When Ba2PbGeO6 (P4/mmm) is calculated with optB86b-vdW, the DOS near E_F (about ±0.2 eV) is 0.350 states/eV per atom.
When ZrAu₇ (Fm-3m) is calculated with OFR2, the DOS near E_F (about ±0.2 eV) is 0.776 states/eV per atom.